formula; space group; system; functional; remark; result
MoSc₂O₆; P321, #150; -; PBE0; -; calculated band gap 4.53 eV
Bi₃AsSe₃; P2₁/m, #11; -; hybrid DFT (HSE06); -; calculated band gap 0.85 eV
V5Se4; C2/m; -; DFT (r2SCAN); -; bulk modulus 61 GPa
PtNiSm₂O₆; P2₁/c, #14; temperature: 300, grain: 50, mass of: Sm, mass: 40.1; Boltzmann equation in r2SCAN+U, with Sm's mass set to 40.1; without scattering by spins; "lattice thermal conductivity along b at 300 K by the Boltzmann equation in r2SCAN+U, with one element's mass changed 7.08 W/(m K); lattice thermal conductivity along c at 300 K by the Boltzmann equation in r2SCAN+U, with one element's mass changed 6.26 W/(m K); mean lattice thermal conductivity in grains of 50 nm at 300 K by the Boltzmann equation in r2SCAN+U, with one element's mass changed 4.32 W/(m K)"
Er5Rh2O12; C2/m; -; Boltzmann equation in r2SCAN; -; "share of the lattice thermal conductivity that is tunnelling between modes at 300 K by the Boltzmann equation in r2SCAN 3.91 %; mean width of the phonons, as a share of their frequency, at 300 K by the Boltzmann equation in r2SCAN 1.46 %"
CuAl2AsSe2; I-4m2; (001) surface; DFT (r2SCAN); -; surface energy 0.32 J/m²
CuHf₂Ge₂; P4/mbm, #127; -; DFT (r2SCAN); -; rise of the highest Raman-active line for 1% of linear compression 13.1 cm⁻¹
Na2CuFeO4; P2/m; -; r2SCAN+U; -; "density 4.61 g/cm³; energy above competing phases 30 meV/atom"
Hg2SnSiAs4; I-4; -; DFT (r2SCAN); -; "width of the hyperbolic range of photon energy 0.00 eV; chroma C* 5; lightness L* 70; redness a* 5; yellowness b* -1; share of sunlight that a flat surface absorbs 57 %"
Fe₅DyB₂(103) surface; Immm, #71; -; DFT (r2SCAN); -; work function 4.32 eV
Ba₈Sb₁₀O₂₇; R3, #146; -; r2SCAN with the gap of HSE06, with independent particles; -; "film's extinction coefficient k at 248 nm 0.76; film's refractive index n at 248 nm 2.34"
Li3Ba2NbN4; C2/c; -; r2SCANh, of the electrons alone, at long wavelengths; -; "birefringence 0.046; refractive index 2.295"
Zn₂MgN₂; P3̄m1, #164; -; r2SCAN+rVV10; -; bulk modulus 148 GPa
CuPbAsO₄; P1̄, #2; -; HSE06+D3; -; energy of formation -1.13 eV per atom
AcAs; Fm3̄m, #225; -; DFT (r2SCAN); -; bulk modulus 64 GPa
ReCs₃O₄; I4̄2m, #121; -; rev-vdW-DF2; -; calculated band gap 1.92 eV
Pt₃Pa(101̄0) surface; P6₃/mmc, #194; -; DFT (r2SCAN); -; work function 4.66 eV
Hf3InN; Cmcm; -; DFT (r2SCAN); -; energy of formation -0.96 eV per atom
ZnSb₄O₉; P2/c, #13; temperature: 300; Boltzmann equation in the hybrid HSE06; -; "mean lattice thermal conductivity at 300 K by the Boltzmann equation in HSE06 3.46 W/(m K); lattice thermal conductivity in its worst direction at 300 K by the Boltzmann equation in HSE06 2.69 W/(m K); ratio of the best direction's lattice thermal conductivity to the worst's at 300 K by the Boltzmann equation in HSE06 1.65; mean width of the phonons, as a share of their frequency, at 300 K by the Boltzmann equation in HSE06 2.61 %; share of the lattice thermal conductivity that is tunnelling between modes at 300 K by the Boltzmann equation in HSE06 12.95 %"
SnRh₂La₂; C2/c, #15; -; the Boltzmann equation for a metal (on r2SCAN's electron-phonon coupling, with PBEsol's spin-orbit correction); -; "mean free path of electrons at 300 K in r2SCAN, with any correction for spin-orbit coupling 1.8 nm; phonon-limited resistivity at 300 K in r2SCAN, with any correction for spin-orbit coupling 167.81 μΩ cm; resistivity at 300 K of a square wire 8 nm wide in r2SCAN, with any correction for spin-orbit coupling 170.9 μΩ cm; Drude lifetime of the electrons at 300 K in r2SCAN, with any correction for spin-orbit coupling 5.4 fs; ratio of the highest to the lowest resistivity by direction 1.30; phonon-limited resistivity at 300 K along the best direction 144.17 μΩ cm"
HfNi2B2; C2/c; -; DFT (r2SCAN); -; energy of formation -0.58 eV per atom
BeGeAs2; I-42d; temperature: 300, mass of: Be, mass: 65.4; Boltzmann equation in r2SCAN, with Be's mass set to 65.4; -; "mean lattice thermal conductivity at 300 K by the Boltzmann equation in r2SCAN, with one element's mass changed 37.30 W/(m K); lattice thermal conductivity in its best direction at 300 K by the Boltzmann equation in r2SCAN, with one element's mass changed 37.43 W/(m K); lattice thermal conductivity in its worst direction at 300 K by the Boltzmann equation in r2SCAN, with one element's mass changed 37.05 W/(m K); ratio of the best direction's lattice thermal conductivity to the worst's at 300 K by the Boltzmann equation in r2SCAN, with one element's mass changed 1.01; mean lattice thermal conductivity with one isotope of each element at 300 K by the Boltzmann equation in r2SCAN, with one element's mass changed 38.29 W/(m K); mean width of the phonons, as a share of their frequency, at 300 K by the Boltzmann equation in r2SCAN, with one element's mass changed 0.35 %"
MgZr3N4; I4/mmm; -; DFT (r2SCAN); -; net moment 0.00 μB per atom
Ba₂SeO₅; Pnma, #62; -; r2SCAN with independent particles and HSE06's gap, where absorption reaches 1 per μm; 0.76 eV above the gap; photon energy at which absorption reaches 1 per μm 5.60 eV
CsCd4As3; P4/mmm; -; DFT (r2SCAN); -; "Debye mean of the sound speeds 1.80 km/s; highest sound speed in any direction 3.53 km/s; lowest sound speed in any direction 1.40 km/s; acoustic impedance of a polycrystal 17.6 MRayl; least lattice thermal conductivity at 300 K by Cahill's model 0.37 W/(m K)"
BiTi₂; I4/mmm, #139; no spin; DFT (r2SCAN); -; "density 8.27 g/cm³; cohesive energy 4.08 eV/atom; states at Fermi level 1.044 per eV per atom"
TaCoCa₂O₆; P2₁/m, #11; -; Boltzmann equation in r2SCAN+U; without scattering by spins; "ratio of the best direction's lattice thermal conductivity to the worst's at 300 K by the Boltzmann equation in r2SCAN+U 1.30; lattice thermal conductivity in its worst direction at 300 K by the Boltzmann equation in r2SCAN+U 3.56 W/(m K); mean lattice thermal conductivity in r2SCAN+U at 300 K 3.99 W/(m K)"
LiSiS₂; P2/m, #10; -; hybrid DFT (HSE06); -; calculated band gap 2.90 eV
HfMgCl₆; P3̄1c, #163; -; r2SCAN+U+rVV10; -; "lattice thermal conductivity along a at 300 K by the Boltzmann equation in r2SCAN+U 2.45 W/(m K); lattice thermal conductivity along b at 300 K by the Boltzmann equation in r2SCAN+U 2.45 W/(m K); lattice thermal conductivity along c at 300 K by the Boltzmann equation in r2SCAN+U 0.69 W/(m K); share of the heat-carrying phonons' scattering that is by four-phonon collisions at 300 K by the Boltzmann equation in r2SCAN+U 13.8 %; free path beyond which half of the heat is carried at 300 K by the Boltzmann equation in r2SCAN+U 21.4 nm; mean lattice thermal conductivity with one isotope of each element at 300 K by the Boltzmann equation in r2SCAN+U 1.88 W/(m K)"
Sn₃Ti₇H₂; Cmmm, #65; -; DFT (PBEsol); -; energy of formation -0.46 eV per atom
VBaTeO₆; P3̄1c, #163; -; r2SCAN+rVV10; -; volume 14.7 Å³ per atom
LiCoPO4; Cc; -; HSE06, on the structure from r2SCAN+U, of the electrons alone, at long wavelengths; -; "birefringence 0.014; refractive index 1.620"